According to r2SCAN with HSE06 band edges, TiSi on Ga2AsSb(110) (remark: this method failed a lab check: a barrier's change between two contacts on one III–V crystal; this method failed a lab check: a barrier's change between two nitrides or other such compounds on Si or Ge) has an n-type barrier height of 0.0631 eV and a p-type barrier height of 0.349 eV.
According to r2SCAN+rVV10 with HSE06 band edges, trigonal Ta2C(0001)/monoclinic YTaO4(001) (remark: this method failed a lab check: a barrier's change between two metals on one substrate) has an n-type barrier height of 0.997 eV and a p-type barrier height of 4.64 eV.
According to r2SCAN+rVV10 with HSE06 band edges, cubic ScAl3(111)/cubic BaF2(111) (remark: this method failed a lab check: a barrier's change between two metals on one substrate) has an n-type barrier height of 2.26 eV and a p-type barrier height of 6.57 eV.
At the r2SCAN+rVV10 with HSE06 band edges level, orthorhombic FeAl6(100)/antiperovskite Na3OCl(110) (remark: this method failed a lab check: a barrier's change between two metals on one substrate) shows an n-type barrier height of 0.181 eV and a p-type barrier height of 3.48 eV.
According to r2SCAN+rVV10 with HSE06 band edges, cubic Ti2C(100)/tetragonal AgInS2(101) (remark: this method failed a lab check: a barrier's change between two metals on one substrate) has an n-type barrier height of 0.626 eV and a p-type barrier height of 0.827 eV.
According to r2SCAN with HSE06 band edges, NiGa on InAlAs2(001) (remark: this method failed a lab check: a barrier's change between two contacts on one III–V crystal; this method failed a lab check: a barrier's change between two nitrides or other such compounds on Si or Ge) has an n-type barrier height of 0.563 eV and a p-type barrier height of 0.797 eV.
According to r2SCAN+rVV10 with HSE06 band edges, α-Ga(100)/cubic KCl(100) (remark: this method failed a lab check: a barrier's change between two metals on one substrate) has an n-type barrier height of 3.17 eV and a p-type barrier height of 3.43 eV.
According to r2SCAN+rVV10 with HSE06 band edges, δ-NbN(100)/trirutile MgSb2O6(001), lattice match 2 (remark: this method failed a lab check: a barrier's change between two metals on one substrate) has an n-type barrier height of 0.263 eV and a p-type barrier height of 3.01 eV.
According to r2SCAN+rVV10 with HSE06 band edges, Fm-3m Au(100) on Pm-3m CsHgF3(100) (remark: this method failed a lab check: a barrier's change between two metals on one substrate) has an n-type barrier height of 1.11 eV and a p-type barrier height of 1.22 eV.
According to r2SCAN+rVV10 with HSE06 band edges, the Ag(001)–PbF2(110) interface has an n-type barrier height of 2.28 eV.
According to r2SCAN+rVV10 with HSE06 band edges, fcc Cu(110)/skutterudite IrAs3(110) (remark: this method failed a lab check: a barrier's change between two metals on one substrate) has an n-type barrier height of 1.12 eV and a p-type barrier height of -0.388 eV.
According to r2SCAN+rVV10 with HSE06 band edges, the Cu(001)–Pb-ended PbTiO3(100) interface has an n-type barrier height of 1.17 eV.